Computed values

The etch step (*O)2SiF2 + CF3(g) → (*O)SiF2• + *OCF3 (CF3• breaking the Si-O back bond, from the O side) on a-SiO₂ (4.1 F/nm²) (initial bonds (Å) of one Si at the site: F 1.56, F 1.58, O 1.60, O 1.61, bond broken: 1.61 Å, cell area: 1.45 nm²) was studied in transition-state theory on rev-vdW-DF2//r2SCAN+rVV10 (remark: r2SCAN+rVV10 missed its lab check on barriers; a lower path may exist; one patch of a glass that a learned potential made; one site of one small amorphous model; semilocal DFT tends to lower or remove radicals' barriers; the surface is metastable, as it has a lower form), where its log10 of the rate of crossing the barrier in s⁻¹ (from the gas at 1 Torr, per free site, 25 °C) equals -31.8, its log10 of the rate of crossing the barrier in s⁻¹ (from the gas at 1 Torr, per free site, 250 °C) equals -17.4, its log10 of the rate of crossing the barrier in s⁻¹ (from the gas at 1 Torr, per free site, 600 °C) equals -9.5, its log10 of the rate constant of crossing the barrier in s⁻¹ (from the adsorbed state, 25 °C) equals -24.6 and its log10 of the rate constant of crossing the barrier in s⁻¹ (from the adsorbed state, 250 °C) equals -8.9.